DFT results

- amorphous In-Ga-Zn oxide (In:Ga:Zn = 1:4:1), Ga atom (bonded to 4 O; 2.92 Å from the defect) at an O vacancy holding two H (charge 0; as two H on metals; the missing O was bonded to 3 Ga; nearest metals Ga at 2.1 Å, Ga at 2.3 Å, Ga at 2.9 Å, Zn at 3.0 Å and Ga at 3.2 Å): HSE06 on r2SCAN geometries (remark: such values missed their lab check; a learned potential made the glass; includes a lasting rearrangement of the glass) ⁷¹Ga NMR quadrupolar coupling parameter C_Q -17.4 MHz
- corundum (alumina), Si–O defect pair (Si_Al–Oᵢ), charge 0, spin 1/2, about C1 symmetry, nucleus: Al with 6 O at 1.83 to 2.06 Å, 2.31 Å from the atom with the most spin: r2SCAN on HSE06 geometries (remark: this charge is never the stable one; the isotropic part lacks core polarization) isotropic hyperfine parameter a for ²⁷Al -17.3 MHz, ²⁷Al dipolar hyperfine coupling b (A_∥ = a_iso + 2b) 0.77 MHz
- wurtzite-structure AlN containing 25 at.% magnesium and 25 at.% germanium relative to total cations, stress-free, one quasi-random Al24Mg12Ge12N48 cell, lowest unconstrained path found for polarization reversal in 48 formula units: HSE06 on r2SCAN+rVV10 geometries (remark: not checked against measurements) activation barrier for ferroelectric switching 88.8 meV per formula unit
- Ca segregant at the N-terminated Cu(111)/TiN(111) coincidence interface, one solute atom per 0.66 nm², matched at 4:3 surface cells, rotated by 30°, TiN strained by -2.4% and -2.4%: PBEsol (remark: the same calculation in r2SCAN missed its lab check; an idealized interface, with no sites tried inside the TiN; may depend strongly on the coverage; the two sides sheared, so it depends on the coverage) change in Griffith work of interfacial separation per solute atom (Rice-Wang, negative if embrittling), solute on the TiN fracture surface -4.01 eV